First-principles data

Within PBEsol, orthorhombic SnIrCoMn (Pmmm) is found to have a lowest optical phonon at the zone centre (negative if imaginary) of 101.5 cm⁻¹.
GeF4 (I-43m) (at 2 GPa) was studied in rVV10 (remark: doubtful: two programs disagree under rVV10), where its lowest optical phonon at the zone centre (negative if imaginary) equals 160.7 cm⁻¹.
Al3PNSb (P3m1) was studied in r²SCAN, where its lowest optical phonon at the zone centre (negative if imaginary) equals 34.36 cm⁻¹.
Within r²SCAN, trigonal Zn2Hg3CdS6 (P3m1) is found to have a lowest optical phonon at the zone centre (negative if imaginary) of 17.61 cm⁻¹, a mean lattice thermal conductivity at 300 K of 1.073 W/(m K), a lattice thermal conductivity across the c axis at 300 K of 1.319 W/(m K) and a mean lattice thermal conductivity at 300 K with a single isotope of each element of 1.084 W/(m K).
Within r2SCAN+rVV10, rhombohedral Ti2S3 (R-3m) is found to have a lowest optical phonon at the zone centre (negative if imaginary) of 111.5 cm⁻¹.
Within r2SCAN+D3(BJ), In2Ga2Se3Te (Cm) (+2% biaxial strain in the (100) plane, other dimensions held) is found to have a lowest optical phonon at the zone centre (negative if imaginary) of 43.90 cm⁻¹.
Within PBEsol, tetragonal CuAl2Mo (P4/mmm) is found to have a lowest optical phonon at the zone centre (negative if imaginary) of 109.6 cm⁻¹.
Within r²SCAN, monoclinic BiLuO4 (P2/c) is found to have a lowest optical phonon at the zone centre (negative if imaginary) of 33.29 cm⁻¹.
Mg3GeS4 (I-42m) was studied in PBEsol, where its lowest optical phonon at the zone centre (negative if imaginary) equals 78.12 cm⁻¹, its mean electronic relative permittivity equals 5.489, its long-wavelength refractive index (mean over directions) equals 2.343 and its birefringence (extraordinary less ordinary index) equals -0.063.
Within SevenNet-l3i5+D3(BJ) (machine-learned potential), tetragonal PGaO2S (P4mm) is found to have a lowest optical phonon at the zone centre (negative if imaginary) of -346.5 cm⁻¹.
Within PBEsol, AgBC4P2N2 (Cmm2) is found to have a lowest optical phonon at the zone centre (negative if imaginary) of -28.81 cm⁻¹, a mean electronic relative permittivity of 3.242 and a long-wavelength refractive index (mean over directions) of 1.801.
Mg3ZnSe4 (Amm2) (+1% biaxial strain in the (010) plane) was studied in r²SCAN, where its lowest optical phonon at the zone centre (negative if imaginary) equals 27.06 cm⁻¹, its mean electronic relative permittivity equals 4.516 and its long-wavelength refractive index (mean over directions) equals 2.125.
Within PBE0, CsNaMg2As2 (P4mm) is found to have a lowest optical phonon at the zone centre (negative if imaginary) of 58.05 cm⁻¹.
tetragonal TlLi2AsTe4 (I-42m) was studied in LDA (remark: doubtful: it relaxed to a cell whose proportions differ from the given one's by over 8%), where its lowest optical phonon at the zone centre (negative if imaginary) equals 12.46 cm⁻¹.
PdNiGe (P4/nmm) (+1.5% uniaxial strain along [110]) was studied in rev-vdW-DF2, where its lowest optical phonon at the zone centre (negative if imaginary) equals 85.70 cm⁻¹.
Within PBEsol, NiGe (P4/nmm) (-4.5% biaxial strain in the (110) plane) is found to have a lowest optical phonon at the zone centre (negative if imaginary) of 106.6 cm⁻¹.
BaCoCu2O4 (P4/mmm) (on the lattice of SrCoCu2O4) was studied in PBEsol, where its lowest optical phonon at the zone centre (negative if imaginary) equals 106.4 cm⁻¹.
tetragonal Nb2N (P42/mnm) was studied in PBEsol, where its lowest optical phonon at the zone centre (negative if imaginary) equals -74.04 cm⁻¹.
Within PET-OMat-S (machine-learned potential), tetragonal PdPtFeTa (I-4m2) (-2% equibiaxial strain in (001)) is found to have a lowest optical phonon at the zone centre (negative if imaginary) of 125.9 cm⁻¹.
cubic Al3Ti was studied in optB86b-vdW, where its lowest optical phonon at the zone centre (negative if imaginary) equals 254.9 cm⁻¹.
orthorhombic CrTi2 (Cmcm) (uniaxial strain ε = +2.4% along [010]) was studied in HISS, where its lowest optical phonon at the zone centre (negative if imaginary) equals 59.13 cm⁻¹.
Within HSE06, rhombohedral Ag4SrP2 (R-3m) is found to have a lowest optical phonon at the zone centre (negative if imaginary) of 42.65 cm⁻¹.
tetragonal Zn2RuSc2 (I4/mmm) was studied in PBEsol, where its lowest optical phonon at the zone centre (negative if imaginary) equals 114.0 cm⁻¹.
SrLa2PbO6 (R-3) (on the lattice of SrLa2SnO6) was studied in PBEsol, where its lowest optical phonon at the zone centre (negative if imaginary) equals 112.3 cm⁻¹, its mean electronic relative permittivity equals 4.716, its long-wavelength refractive index (mean over directions) equals 2.172 and its birefringence (extraordinary less ordinary index) equals -0.078.